Computed values

| compound | space group | case | method | remark | formation energy [eV] |
|---|---|---|---|---|---|
| Ni5SiSe2 | - | neutral point defect V_Se in a sheet, 32-atom cell, from the pure elements | SCAN+rVV10 | doubtful: it includes the strain energy of another functional's geometry | 2.24 |
| Pd4CuAl3 | P4/mmm | neutral point defect V_Al (14-fold site), 32-atom cell, from the pure elements | DFT (PBEsol) | - | 2.25 |
| InGa7Sb8 | Pmm2 | neutral point defect V_Sb (site 6 of 6), 32-atom cell, from the pure elements | MS0 | doubtful: it includes the strain energy of another functional's geometry | 3.08 |
| Sr2Ir3Rh | R-3m | neutral point defect V_Sr, 24-atom cell, from the pure elements | r2SCAN+SOC | - | 3.13 |
| MgSn3Zn2O6 | Pmm2 | neutral point defect Mg_i, 24-atom cell, from the pure elements | PET-MAD-S 1.6+D3(BJ) (machine-learned potential) | - | -0.13 |
| La2Ir3PtSn4 | P-4m2 | neutral point defect V_Sn (site 2 of 3), 30-atom cell, from the pure elements | DFT (PBEsol) | - | 2.91 |
| CaLaCo4 | F-43m | neutral point defect V_Ca, 24-atom cell, from the pure elements | hybrid DFT (HSE06) | doubtful: it includes the strain energy of another functional's geometry | -3.38 |
| CaPd4In2Sn | R-3m | neutral In-on-Pd antisite (14-fold site), 32-atom cell, from the pure elements | SevenNet-0 (machine-learned potential) | - | 1.11 |